First-principles data

- Si7C6Ge (#160), under an applied pressure of 6 GPa: rev-vdW-DF2 V/N 11.4 Å³/atom